Relaxed structures from a DFT study of these cases:
- MoCl5 adsorbed on a full inhibitor layer of 1,2-ethanedithiol (bound by ethanedithiol → C2H5S2* + ½ H2; 3.4 per nm²) on bare TiN(100)
- the reaction MoCl5 → MoCl4* + Cl* at a full inhibitor layer of 1,2-ethanedithiol (bound by ethanedithiol → C2H5S2* + ½ H2; 3.4 per nm²) on bare TiN(100)
- the reaction MoCl5 → MoCl5* (between the inhibitors) at a full inhibitor layer of 1,2-ethanedithiol (bound by ethanedithiol → C2H5S2* + ½ H2; 3.4 per nm²) on bare TiN(100)
- the reaction [C2H5S2]* + MoCl5 → Cl* + [C2H5S2]MoCl4* at a full inhibitor layer of 1,2-ethanedithiol (bound by ethanedithiol → C2H5S2* + ½ H2; 3.4 per nm²) on bare TiN(100)
- MoCl5 adsorbed on a full inhibitor layer of 1,2-ethanedithiol (bound by ethanedithiol → C2H5S2* + ½ H2; 3.4 per nm²), less one molecule per cell, on bare TiN(100)
- the reaction [C2H5S2]* + MoCl5 → Cl* + [C2H5S2]MoCl4* at a full inhibitor layer of 1,2-ethanedithiol (bound by ethanedithiol → C2H5S2* + ½ H2; 3.4 per nm²), less one molecule per cell, on bare TiN(100)

They can include metastable forms and reference structures, such as a clean host or a free molecule. Learned potentials proposed many of the starting structures, and made any amorphous part.

A slab (C12Cl5H30MoN80S12Ti80, net moment 2 μB), relaxed in r2SCAN+rVV10 with the first 80 atoms held:
220
Lattice="13.3585 0 0 0 13.3585 0 0 0 27.5" pbc="T T F"
N 0 0 6
N 6.679 0 6
Ti 4.676 0.668 6
Ti 11.355 0.668 6
N 2.672 1.336 6
N 9.351 1.336 6
Ti 0.668 2.004 6
Ti 7.347 2.004 6
N 5.343 2.672 6
N 12.023 2.672 6
Ti 3.34 3.34 6
Ti 10.019 3.34 6
N 1.336 4.008 6
N 8.015 4.008 6
Ti 6.011 4.676 6
Ti 12.691 4.676 6
N 4.008 5.343 6
N 10.687 5.343 6
Ti 2.004 6.011 6
Ti 8.683 6.011 6
N 0 6.679 6
N 6.679 6.679 6
Ti 4.676 7.347 6
Ti 11.355 7.347 6
N 2.672 8.015 6
N 9.351 8.015 6
Ti 0.668 8.683 6
Ti 7.347 8.683 6
N 5.343 9.351 6
N 12.023 9.351 6
Ti 3.34 10.019 6
Ti 10.019 10.019 6
N 1.336 10.687 6
N 8.015 10.687 6
Ti 6.011 11.355 6
Ti 12.691 11.355 6
N 4.008 12.023 6
N 10.687 12.023 6
Ti 2.004 12.691 6
Ti 8.683 12.691 6
Ti 0 0 8.112
Ti 6.679 0 8.112
N 4.676 0.668 8.112
N 11.355 0.668 8.112
Ti 2.672 1.336 8.112
Ti 9.351 1.336 8.112
N 0.668 2.004 8.112
N 7.347 2.004 8.112
Ti 5.343 2.672 8.112
Ti 12.023 2.672 8.112
N 3.34 3.34 8.112
N 10.019 3.34 8.112
Ti 1.336 4.008 8.112
Ti 8.015 4.008 8.112
N 6.011 4.676 8.112
N 12.691 4.676 8.112
Ti 4.008 5.343 8.112
Ti 10.687 5.343 8.112
N 2.004 6.011 8.112
N 8.683 6.011 8.112
Ti 0 6.679 8.112
Ti 6.679 6.679 8.112
N 4.676 7.347 8.112
N 11.355 7.347 8.112
Ti 2.672 8.015 8.112
Ti 9.351 8.015 8.112
N 0.668 8.683 8.112
N 7.347 8.683 8.112
Ti 5.343 9.351 8.112
Ti 12.023 9.351 8.112
N 3.34 10.019 8.112
N 10.019 10.019 8.112
Ti 1.336 10.687 8.112
Ti 8.015 10.687 8.112
N 6.011 11.355 8.112
N 12.691 11.355 8.112
Ti 4.008 12.023 8.112
Ti 10.687 12.023 8.112
N 2.004 12.691 8.112
N 8.683 12.691 8.112
N 13.356 0.001 10.242
Ti 11.324 0.656 10.211
N 2.671 1.331 10.237
Ti 0.689 2.032 10.235
N 12.013 2.67 10.246
Ti 3.334 3.322 10.225
Ti 12.692 4.674 10.22
N 4.006 5.337 10.243
N 10.683 5.338 10.249
Ti 1.985 5.993 10.23
Ti 8.671 5.994 10.227
N 6.678 6.677 10.247
Ti 4.681 7.342 10.209
Ti 11.362 7.346 10.21
N 2.672 8.005 10.23
N 9.355 8.017 10.228
Ti 0.68 8.7 10.223
Ti 7.35 8.685 10.207
N 5.348 9.355 10.243
Ti 3.335 10.011 10.216
Ti 10.026 10.045 10.245
Ti 12.698 11.327 10.222
N 10.689 12.023 10.249
Ti 2.012 12.688 10.215
N 6.675 0.003 10.287
Ti 4.676 0.687 10.261
N 9.341 1.34 10.276
Ti 7.345 1.997 10.271
N 5.346 2.671 10.283
Ti 9.983 3.338 10.256
N 1.334 4.01 10.252
N 8.008 4.002 10.27
Ti 6.027 4.662 10.253
N 0.001 6.685 10.252
N 12.023 9.344 10.253
N 1.343 10.688 10.251
N 8.021 10.697 10.252
Ti 6.029 11.369 10.261
N 4.013 12.025 10.263
Ti 8.679 12.71 10.275
N 11.379 0.666 12.235
Ti 12.015 2.661 12.243
Ti 4.004 5.333 12.236
Ti 9.358 8.011 12.208
Ti 0.001 13.346 12.237
Ti 2.636 1.362 12.34
N 0.636 2.01 12.349
N 3.337 3.339 12.288
N 12.688 4.671 12.283
Ti 10.7 5.35 12.326
N 2.003 6.019 12.318
N 8.688 6.038 12.325
Ti 13.352 6.699 12.277
N 4.652 7.332 12.266
N 11.33 7.33 12.259
Ti 2.685 8.023 12.309
N 0.703 8.691 12.308
N 7.369 8.702 12.269
Ti 5.359 9.33 12.251
N 3.378 9.983 12.275
Ti 8.025 10.7 12.341
N 12.718 11.327 12.304
Ti 3.979 12.003 12.294
Ti 10.702 12.016 12.319
N 1.988 12.706 12.268
N 4.644 0.665 12.351
N 7.343 2.006 12.364
Ti 5.336 2.649 12.44
N 10.023 3.361 12.354
Ti 7.978 4.065 12.375
N 5.989 4.701 12.358
Ti 6.678 6.719 12.382
Ti 12.044 9.321 12.378
N 10.04 10.005 12.367
Ti 1.349 10.672 12.395
N 5.999 11.337 12.374
N 8.697 12.696 12.408
Ti 6.653 13.336 12.405
Ti 9.355 1.351 12.475
Ti 1.31 4.026 12.482
H 10.1 7.899 14.542
S 6.502 7.523 14.703
H 5.553 10.827 14.718
S 2.043 11.31 14.667
S 11.813 12.371 14.697
H 0.054 1.748 14.777
S 9.955 1.697 14.806
S 1.529 4.509 14.803
S 12.428 8.515 14.75
S 2.457 1.384 14.865
Cl 5.328 2.723 14.853
S 11.424 5.262 14.923
S 2.789 7.673 14.891
H 8.199 9.072 14.893
H 2.307 0.031 15.044
S 8.066 4.613 15.039
H 5.093 5.572 14.977
S 8.459 10.407 14.959
H 12.261 11.142 15.053
S 6.219 13.095 15.095
H 1.484 7.52 15.207
H 10.538 4.325 15.335
H 8.981 12.924 15.269
C 10.82 7.939 15.373
C 0.836 1.871 15.529
H 8.125 3.376 15.596
C 5.76 6.142 15.628
C 5.911 11.374 15.593
H 4.121 9.444 15.681
C 9.654 0.215 15.825
C 0.92 3.296 16.022
C 10.837 6.584 16.041
C 3.15 9.069 16.004
H 10.437 8.678 16.079
C 2.105 10.161 16.072
C 6.808 5.246 16.225
H 1.11 9.735 16.221
C 7.129 10.714 16.18
C 10.909 12.835 16.211
H 13.289 3.627 16.347
H 5.11 11.423 16.336
H 0.641 1.189 16.362
H 9.826 6.311 16.351
H 5.15 6.548 16.439
H 6.877 9.732 16.586
H 9.134 0.551 16.724
H 6.352 4.373 16.689
H 11.573 0.091 16.82
H 10.668 11.916 16.75
H 1.611 3.356 16.866
H 11.502 6.582 16.906
H 2.345 10.796 16.929
Mo 5.644 1.059 17.049
H 7.384 5.784 16.98
H 3.276 8.622 16.994
H 7.559 11.325 16.973
Cl 3.647 13.065 17.333
Cl 7.63 2.318 17.45
Cl 4.373 2.748 18.021
Cl 6.514 13.01 18.66

A slab (C12Cl5H30MoN80S12Ti80, net moment 2 μB), relaxed in r2SCAN+rVV10 with the first 80 atoms held:
220
Lattice="13.3585 0 0 0 13.3585 0 0 0 27.5" pbc="T T F"
N 0 0 6
N 6.679 0 6
Ti 4.676 0.668 6
Ti 11.355 0.668 6
N 2.672 1.336 6
N 9.351 1.336 6
Ti 0.668 2.004 6
Ti 7.347 2.004 6
N 5.343 2.672 6
N 12.023 2.672 6
Ti 3.34 3.34 6
Ti 10.019 3.34 6
N 1.336 4.008 6
N 8.015 4.008 6
Ti 6.011 4.676 6
Ti 12.691 4.676 6
N 4.008 5.343 6
N 10.687 5.343 6
Ti 2.004 6.011 6
Ti 8.683 6.011 6
N 0 6.679 6
N 6.679 6.679 6
Ti 4.676 7.347 6
Ti 11.355 7.347 6
N 2.672 8.015 6
N 9.351 8.015 6
Ti 0.668 8.683 6
Ti 7.347 8.683 6
N 5.343 9.351 6
N 12.023 9.351 6
Ti 3.34 10.019 6
Ti 10.019 10.019 6
N 1.336 10.687 6
N 8.015 10.687 6
Ti 6.011 11.355 6
Ti 12.691 11.355 6
N 4.008 12.023 6
N 10.687 12.023 6
Ti 2.004 12.691 6
Ti 8.683 12.691 6
Ti 0 0 8.112
Ti 6.679 0 8.112
N 4.676 0.668 8.112
N 11.355 0.668 8.112
Ti 2.672 1.336 8.112
Ti 9.351 1.336 8.112
N 0.668 2.004 8.112
N 7.347 2.004 8.112
Ti 5.343 2.672 8.112
Ti 12.023 2.672 8.112
N 3.34 3.34 8.112
N 10.019 3.34 8.112
Ti 1.336 4.008 8.112
Ti 8.015 4.008 8.112
N 6.011 4.676 8.112
N 12.691 4.676 8.112
Ti 4.008 5.343 8.112
Ti 10.687 5.343 8.112
N 2.004 6.011 8.112
N 8.683 6.011 8.112
Ti 0 6.679 8.112
Ti 6.679 6.679 8.112
N 4.676 7.347 8.112
N 11.355 7.347 8.112
Ti 2.672 8.015 8.112
Ti 9.351 8.015 8.112
N 0.668 8.683 8.112
N 7.347 8.683 8.112
Ti 5.343 9.351 8.112
Ti 12.023 9.351 8.112
N 3.34 10.019 8.112
N 10.019 10.019 8.112
Ti 1.336 10.687 8.112
Ti 8.015 10.687 8.112
N 6.011 11.355 8.112
N 12.691 11.355 8.112
Ti 4.008 12.023 8.112
Ti 10.687 12.023 8.112
N 2.004 12.691 8.112
N 8.683 12.691 8.112
N 13.356 0.001 10.241
Ti 11.324 0.657 10.21
N 2.671 1.332 10.237
Ti 0.688 2.031 10.235
N 12.013 2.67 10.246
Ti 3.334 3.322 10.226
Ti 12.692 4.675 10.222
N 4.005 5.336 10.243
N 10.683 5.337 10.249
Ti 1.983 5.994 10.23
Ti 8.67 5.994 10.226
N 6.678 6.677 10.247
Ti 4.68 7.342 10.209
Ti 11.362 7.343 10.209
N 2.673 8.005 10.23
N 9.356 8.017 10.228
Ti 0.681 8.697 10.222
Ti 7.35 8.685 10.207
N 5.348 9.355 10.243
Ti 3.337 10.011 10.216
Ti 10.026 10.044 10.244
Ti 12.699 11.329 10.221
N 10.689 12.023 10.249
Ti 2.013 12.69 10.215
N 6.674 0.003 10.288
Ti 4.676 0.685 10.263
N 9.341 1.339 10.276
Ti 7.344 1.996 10.27
N 5.345 2.671 10.283
Ti 9.983 3.339 10.256
N 1.334 4.01 10.252
N 8.007 4.002 10.269
Ti 6.027 4.662 10.253
N 0 6.685 10.255
N 12.024 9.344 10.252
N 1.344 10.688 10.25
N 8.021 10.697 10.252
Ti 6.03 11.369 10.262
N 4.013 12.025 10.264
Ti 8.679 12.71 10.274
N 11.379 0.665 12.232
Ti 12.015 2.657 12.244
Ti 4.005 5.331 12.236
Ti 9.359 8.009 12.206
Ti 0.002 13.345 12.239
Ti 2.634 1.364 12.341
N 3.336 3.339 12.288
N 12.687 4.672 12.284
Ti 10.702 5.347 12.327
N 2.002 6.02 12.318
N 8.687 6.038 12.324
Ti 13.348 6.708 12.288
N 4.653 7.331 12.266
N 11.327 7.33 12.255
Ti 2.688 8.02 12.309
N 0.706 8.692 12.304
N 7.37 8.701 12.269
Ti 5.36 9.332 12.25
N 3.379 9.982 12.274
Ti 8.03 10.699 12.341
N 12.719 11.327 12.303
Ti 3.977 12.005 12.299
Ti 10.703 12.018 12.316
N 1.988 12.707 12.267
N 4.644 0.664 12.354
N 0.634 2.011 12.35
N 7.344 2.005 12.365
Ti 5.337 2.648 12.441
N 10.022 3.361 12.352
Ti 7.976 4.068 12.375
N 5.988 4.7 12.36
Ti 6.675 6.719 12.383
Ti 12.042 9.326 12.371
N 10.042 10.005 12.369
Ti 1.35 10.669 12.39
N 6 11.337 12.375
N 8.698 12.696 12.406
Ti 6.653 13.334 12.409
Ti 9.351 1.351 12.47
Ti 1.308 4.031 12.48
H 10.126 7.882 14.545
S 6.507 7.524 14.703
S 12.461 8.474 14.728
H 5.575 10.834 14.718
S 2.059 11.318 14.659
S 11.835 12.384 14.688
S 9.969 1.704 14.8
H 0.054 1.773 14.79
S 1.534 4.526 14.8
S 2.456 1.394 14.865
Cl 5.332 2.721 14.857
S 11.426 5.235 14.924
S 2.805 7.678 14.892
H 8.222 9.07 14.893
H 2.3 0.042 15.046
S 8.067 4.618 15.037
H 5.094 5.576 14.98
S 8.478 10.406 14.959
H 12.304 11.168 15.05
S 6.256 13.098 15.095
H 1.502 7.527 15.217
H 10.522 4.314 15.334
H 9.012 12.928 15.292
C 10.852 7.918 15.37
C 0.841 1.892 15.537
H 8.131 3.381 15.596
C 5.763 6.145 15.63
C 5.935 11.379 15.593
H 4.142 9.454 15.66
C 9.688 0.228 15.834
C 0.938 3.317 16.029
C 10.862 6.566 16.044
C 3.174 9.08 15.993
H 10.484 8.666 16.074
C 2.13 10.171 16.065
C 6.81 5.247 16.225
H 1.136 9.744 16.218
C 7.149 10.711 16.18
C 10.952 12.859 16.211
H 5.134 11.432 16.335
H 0.648 1.213 16.372
H 13.312 3.651 16.365
H 9.852 6.304 16.364
H 5.155 6.553 16.441
H 6.892 9.729 16.583
H 9.177 0.57 16.736
H 6.354 4.375 16.688
H 11.622 0.126 16.803
H 10.726 11.945 16.764
H 1.64 3.374 16.864
H 11.535 6.561 16.903
H 2.373 10.807 16.921
Mo 5.665 1.066 17.044
H 7.387 5.784 16.981
H 3.311 8.638 16.984
H 7.58 11.318 16.976
Cl 3.666 13.072 17.314
Cl 7.652 2.324 17.447
Cl 4.393 2.747 18.029
Cl 6.532 13.018 18.657

A slab (C10Cl5H25MoN80S10Ti80, net moment 2.6 μB), relaxed in r2SCAN+rVV10 with the first 80 atoms held:
211
Lattice="13.3585 0 0 0 13.3585 0 0 0 25" pbc="T T F"
N 0 0 6
N 6.679 0 6
Ti 4.676 0.668 6
Ti 11.355 0.668 6
N 2.672 1.336 6
N 9.351 1.336 6
Ti 0.668 2.004 6
Ti 7.347 2.004 6
N 5.343 2.672 6
N 12.023 2.672 6
Ti 3.34 3.34 6
Ti 10.019 3.34 6
N 1.336 4.008 6
N 8.015 4.008 6
Ti 6.011 4.676 6
Ti 12.691 4.676 6
N 4.008 5.343 6
N 10.687 5.343 6
Ti 2.004 6.011 6
Ti 8.683 6.011 6
N 0 6.679 6
N 6.679 6.679 6
Ti 4.676 7.347 6
Ti 11.355 7.347 6
N 2.672 8.015 6
N 9.351 8.015 6
Ti 0.668 8.683 6
Ti 7.347 8.683 6
N 5.343 9.351 6
N 12.023 9.351 6
Ti 3.34 10.019 6
Ti 10.019 10.019 6
N 1.336 10.687 6
N 8.015 10.687 6
Ti 6.011 11.355 6
Ti 12.691 11.355 6
N 4.008 12.023 6
N 10.687 12.023 6
Ti 2.004 12.691 6
Ti 8.683 12.691 6
Ti 0 0 8.112
Ti 6.679 0 8.112
N 4.676 0.668 8.112
N 11.355 0.668 8.112
Ti 2.672 1.336 8.112
Ti 9.351 1.336 8.112
N 0.668 2.004 8.112
N 7.347 2.004 8.112
Ti 5.343 2.672 8.112
Ti 12.023 2.672 8.112
N 3.34 3.34 8.112
N 10.019 3.34 8.112
Ti 1.336 4.008 8.112
Ti 8.015 4.008 8.112
N 6.011 4.676 8.112
N 12.691 4.676 8.112
Ti 4.008 5.343 8.112
Ti 10.687 5.343 8.112
N 2.004 6.011 8.112
N 8.683 6.011 8.112
Ti 0 6.679 8.112
Ti 6.679 6.679 8.112
N 4.676 7.347 8.112
N 11.355 7.347 8.112
Ti 2.672 8.015 8.112
Ti 9.351 8.015 8.112
N 0.668 8.683 8.112
N 7.347 8.683 8.112
Ti 5.343 9.351 8.112
Ti 12.023 9.351 8.112
N 3.34 10.019 8.112
N 10.019 10.019 8.112
Ti 1.336 10.687 8.112
Ti 8.015 10.687 8.112
N 6.011 11.355 8.112
N 12.691 11.355 8.112
Ti 4.008 12.023 8.112
Ti 10.687 12.023 8.112
N 2.004 12.691 8.112
N 8.683 12.691 8.112
Ti 11.366 0.632 10.228
Ti 4.685 0.661 10.23
N 2.677 1.338 10.248
N 9.358 1.329 10.244
Ti 0.681 2.012 10.22
Ti 7.344 1.985 10.213
N 5.334 2.678 10.236
N 12.016 2.67 10.249
Ti 3.3 3.339 10.235
Ti 10.001 3.362 10.243
N 8.01 3.993 10.249
Ti 6.042 4.695 10.233
Ti 12.709 4.681 10.231
N 4.004 5.342 10.237
N 10.682 5.339 10.244
Ti 1.98 6.028 10.223
Ti 8.66 5.992 10.227
Ti 4.686 7.344 10.214
Ti 11.357 7.327 10.225
N 2.676 8.018 10.236
N 9.35 8.013 10.243
Ti 0.674 8.696 10.228
Ti 7.34 8.667 10.237
N 5.343 9.359 10.238
Ti 3.322 10.023 10.241
Ti 10.028 10.042 10.233
Ti 12.719 11.349 10.242
Ti 6.042 11.368 10.226
N 4.009 12.024 10.246
Ti 1.987 12.712 10.24
Ti 8.666 12.674 10.249
N 0.001 0.004 10.261
N 1.332 4.017 10.251
N 6.678 6.68 10.253
N 13.351 6.69 10.28
N 12.024 9.347 10.275
N 1.345 10.695 10.263
N 8.02 10.674 10.251
N 10.694 12.017 10.266
N 6.68 13.357 10.253
Ti 9.359 1.319 12.231
Ti 5.332 2.659 12.22
Ti 12.019 2.665 12.247
Ti 4.005 5.343 12.219
Ti 9.338 8.006 12.228
Ti 5.353 9.34 12.224
Ti 4.017 12.034 12.241
N 4.678 0.671 12.333
N 11.335 0.669 12.315
Ti 2.664 1.375 12.34
N 0.67 2.027 12.273
N 7.344 1.992 12.276
Ti 7.987 3.988 12.34
N 5.991 4.672 12.339
N 12.667 4.687 12.324
Ti 10.683 5.324 12.331
N 2.009 6.034 12.296
N 8.676 5.995 12.312
N 4.679 7.344 12.305
N 11.279 7.321 12.252
Ti 2.682 8.022 12.307
N 0.722 8.705 12.259
N 7.344 8.679 12.347
N 10.021 9.984 12.317
Ti 8.017 10.707 12.341
N 6.006 11.343 12.33
N 12.721 11.355 12.321
N 2.02 12.719 12.327
Ti 0.001 0.02 12.36
N 10.012 3.313 12.373
N 3.342 3.368 12.378
Ti 13.316 6.706 12.389
Ti 12.044 9.332 12.385
N 3.366 10.029 12.37
Ti 1.369 10.708 12.423
Ti 10.719 11.992 12.371
N 8.693 12.69 12.374
Ti 6.675 0.009 12.451
Ti 1.316 4.037 12.45
Ti 6.663 6.663 12.467
S 12.74 8.126 14.511
H 5.283 4.157 14.582
Cl 13.17 0.619 14.746
S 0.82 4.315 14.77
Cl 10.995 11.402 14.802
S 6.498 0.196 14.877
S 3.165 1.427 14.947
H 7.167 2.246 14.911
S 6.844 6.888 14.892
S 2.869 7.676 14.877
H 10.361 7.876 14.875
H 4.051 9.759 14.871
S 1.291 10.963 14.935
H 8.915 13.227 14.927
S 7.589 3.582 14.973
S 10.629 5.044 14.961
H 9.354 5.493 15.034
S 8.021 10.325 14.992
H 6.708 10.063 15.124
H 1.544 7.812 15.184
H 2.717 0.237 15.414
C 5.948 4.224 15.447
H 3.168 4.272 15.372
C 11.264 7.724 15.478
C 3.458 9.239 15.629
C 8.096 13.102 15.636
C 2.243 3.917 15.834
C 6.012 5.649 15.954
H 4.988 5.989 16.136
C 11.295 6.332 16.065
C 2.319 2.45 16.209
H 5.571 3.559 16.228
C 2.343 10.107 16.157
C 8.119 11.703 16.207
H 12.309 6.013 16.307
H 11.246 8.474 16.274
Mo 12.893 12.093 16.325
H 1.332 2.03 16.382
H 8.273 0.436 16.463
H 4.118 8.956 16.451
H 9.062 11.543 16.732
H 2.104 4.491 16.753
H 1.664 9.538 16.797
H 2.765 10.906 16.774
H 6.547 5.679 16.906
H 7.294 11.541 16.9
H 10.687 6.271 16.97
H 2.918 2.313 17.111
Cl 11.286 0.01 17.491
Cl 12.59 10.155 17.637
Cl 1.319 12.905 17.663

A slab (C10Cl5H25MoN80S10Ti80, net moment 2.6 μB), relaxed in r2SCAN+rVV10 with the first 80 atoms held:
211
Lattice="13.3585 0 0 0 13.3585 0 0 0 25" pbc="T T F"
N 0 0 6
N 6.679 0 6
Ti 4.676 0.668 6
Ti 11.355 0.668 6
N 2.672 1.336 6
N 9.351 1.336 6
Ti 0.668 2.004 6
Ti 7.347 2.004 6
N 5.343 2.672 6
N 12.023 2.672 6
Ti 3.34 3.34 6
Ti 10.019 3.34 6
N 1.336 4.008 6
N 8.015 4.008 6
Ti 6.011 4.676 6
Ti 12.691 4.676 6
N 4.008 5.343 6
N 10.687 5.343 6
Ti 2.004 6.011 6
Ti 8.683 6.011 6
N 0 6.679 6
N 6.679 6.679 6
Ti 4.676 7.347 6
Ti 11.355 7.347 6
N 2.672 8.015 6
N 9.351 8.015 6
Ti 0.668 8.683 6
Ti 7.347 8.683 6
N 5.343 9.351 6
N 12.023 9.351 6
Ti 3.34 10.019 6
Ti 10.019 10.019 6
N 1.336 10.687 6
N 8.015 10.687 6
Ti 6.011 11.355 6
Ti 12.691 11.355 6
N 4.008 12.023 6
N 10.687 12.023 6
Ti 2.004 12.691 6
Ti 8.683 12.691 6
Ti 0 0 8.112
Ti 6.679 0 8.112
N 4.676 0.668 8.112
N 11.355 0.668 8.112
Ti 2.672 1.336 8.112
Ti 9.351 1.336 8.112
N 0.668 2.004 8.112
N 7.347 2.004 8.112
Ti 5.343 2.672 8.112
Ti 12.023 2.672 8.112
N 3.34 3.34 8.112
N 10.019 3.34 8.112
Ti 1.336 4.008 8.112
Ti 8.015 4.008 8.112
N 6.011 4.676 8.112
N 12.691 4.676 8.112
Ti 4.008 5.343 8.112
Ti 10.687 5.343 8.112
N 2.004 6.011 8.112
N 8.683 6.011 8.112
Ti 0 6.679 8.112
Ti 6.679 6.679 8.112
N 4.676 7.347 8.112
N 11.355 7.347 8.112
Ti 2.672 8.015 8.112
Ti 9.351 8.015 8.112
N 0.668 8.683 8.112
N 7.347 8.683 8.112
Ti 5.343 9.351 8.112
Ti 12.023 9.351 8.112
N 3.34 10.019 8.112
N 10.019 10.019 8.112
Ti 1.336 10.687 8.112
Ti 8.015 10.687 8.112
N 6.011 11.355 8.112
N 12.691 11.355 8.112
Ti 4.008 12.023 8.112
Ti 10.687 12.023 8.112
N 2.004 12.691 8.112
N 8.683 12.691 8.112
Ti 11.365 0.632 10.229
Ti 4.685 0.661 10.23
N 2.677 1.338 10.248
N 9.358 1.329 10.244
Ti 0.681 2.012 10.221
Ti 7.344 1.984 10.213
N 5.334 2.678 10.236
N 12.016 2.67 10.249
Ti 3.3 3.34 10.235
Ti 10.001 3.361 10.243
N 8.009 3.993 10.249
Ti 6.042 4.695 10.234
Ti 12.708 4.682 10.23
N 4.004 5.342 10.238
N 10.682 5.339 10.244
Ti 1.979 6.028 10.224
Ti 8.66 5.991 10.227
Ti 4.686 7.344 10.214
Ti 11.357 7.327 10.224
N 2.677 8.018 10.236
N 9.35 8.013 10.243
Ti 0.674 8.696 10.228
Ti 7.34 8.667 10.237
N 5.343 9.359 10.238
Ti 3.322 10.022 10.241
Ti 10.029 10.042 10.233
Ti 12.719 11.349 10.242
Ti 6.042 11.369 10.226
N 4.009 12.024 10.246
Ti 1.987 12.711 10.239
Ti 8.667 12.673 10.249
N 0.001 0.005 10.261
N 1.332 4.018 10.25
N 6.678 6.68 10.253
N 13.351 6.691 10.281
N 12.025 9.347 10.275
N 1.345 10.695 10.263
N 8.021 10.675 10.251
N 10.694 12.016 10.266
N 6.681 13.357 10.253
Ti 9.359 1.318 12.231
Ti 5.332 2.659 12.221
Ti 12.018 2.665 12.248
Ti 4.005 5.343 12.219
Ti 9.339 8.006 12.227
Ti 5.353 9.34 12.224
Ti 4.017 12.034 12.241
N 4.678 0.671 12.334
N 11.336 0.67 12.316
Ti 2.664 1.374 12.339
N 0.669 2.027 12.273
N 7.344 1.991 12.277
Ti 7.986 3.988 12.339
N 5.991 4.672 12.339
N 12.666 4.687 12.323
Ti 10.682 5.324 12.331
N 2.009 6.034 12.297
N 8.675 5.995 12.311
N 4.68 7.344 12.305
N 11.279 7.321 12.252
Ti 2.682 8.022 12.308
N 0.722 8.705 12.259
N 7.344 8.679 12.347
N 10.022 9.984 12.318
Ti 8.017 10.706 12.341
N 6.007 11.343 12.329
N 12.721 11.355 12.321
N 2.02 12.72 12.326
Ti 0.002 0.02 12.36
N 10.012 3.313 12.373
N 3.342 3.368 12.377
Ti 1.316 4.037 12.449
Ti 13.315 6.707 12.391
Ti 12.045 9.333 12.384
N 3.367 10.029 12.37
Ti 1.37 10.708 12.421
Ti 10.72 11.992 12.373
N 8.694 12.689 12.374
Ti 6.674 0.008 12.451
Ti 6.664 6.663 12.465
S 12.742 8.127 14.51
H 5.278 4.172 14.589
Cl 13.183 0.616 14.743
S 0.81 4.319 14.768
Cl 10.999 11.412 14.804
S 6.493 0.19 14.875
S 3.176 1.455 14.95
H 7.157 2.247 14.911
S 6.848 6.892 14.893
S 2.872 7.672 14.875
H 10.363 7.888 14.882
H 4.055 9.755 14.874
S 1.297 10.962 14.935
H 8.911 13.23 14.934
S 7.582 3.582 14.973
S 10.611 5.053 14.959
H 9.341 5.518 15.03
S 8.03 10.323 14.992
H 6.721 10.044 15.13
H 1.548 7.808 15.186
H 2.774 0.258 15.439
H 3.151 4.299 15.396
C 5.946 4.234 15.452
C 11.268 7.728 15.481
C 3.461 9.234 15.63
C 8.09 13.101 15.639
C 2.225 3.93 15.845
C 6.022 5.657 15.962
C 11.291 6.333 16.063
C 2.315 2.463 16.213
H 5.566 3.568 16.232
H 5.001 6 16.154
C 2.345 10.101 16.157
C 8.118 11.701 16.208
H 12.305 6.006 16.298
H 11.257 8.475 16.28
Mo 12.906 12.097 16.321
H 1.331 2.032 16.382
H 8.261 0.434 16.469
H 4.12 8.95 16.452
H 9.059 11.545 16.737
H 2.068 4.497 16.766
H 1.664 9.53 16.793
H 2.765 10.898 16.778
H 6.565 5.681 16.908
H 7.29 11.535 16.899
H 10.688 6.273 16.97
H 2.912 2.328 17.117
Cl 11.302 0.017 17.488
Cl 12.599 10.161 17.634
Cl 1.335 12.905 17.659
